Computed values

Within r²SCAN, AgAl4 [Immm] is found to have a smallest aluminum–aluminum separation d_min of 2.79 Å and a smallest silver–silver separation d_min of 2.82 Å.
Within r2SCAN+U, orthorhombic AgCuCo2F8 [Cmmm] is found to have a plasma frequency of 1.34 eV, a vF,rms of 1.58 ×10⁵ m/s, a resistivity–mean free path product (ρλ) of 46.0 ×10⁻¹⁶ Ω m², a lowest plasma frequency ωp of 0.60 eV, a Drude plasma energy (maximum over directions) of 2.09 eV and a resistivity–mean free path product along the best axis of 20.4 ×10⁻¹⁶ Ω m².
Within r²SCAN, orthorhombic Ce2Rh3Sn5 [Cmc21] is found to have a Ce 5d contribution to N(EF) in states per eV per Ce atom of 0.48, a Ce 4f contribution to N(EF) in states per eV per Ce atom of 2.28, a Rh 4d contribution to N(EF) in states per eV per Rh atom of 0.34, a Sn 5s contribution to N(EF) in states per eV per Sn atom of 0.048 and a Sn 5p contribution to N(EF) in states per eV per Sn atom of 0.33.
Within r²SCAN, BaGaB4O8(OH)·H2O [P-1] is found to have an electric field gradient (EFG) Vzz at barium nuclei of 6.19 ×10²¹ V/m², an asymmetry parameter of the electric field gradient at Ba of 0.52, a magnitude of the Ba quadrupole coupling constant of 35.3 MHz, a highest Ba NQR frequency of 18.5 MHz, an electric field gradient (EFG) Vzz at gallium nuclei of -2.21 ×10²¹ V/m² and an asymmetry parameter of the electric field gradient at Ga of 0.41.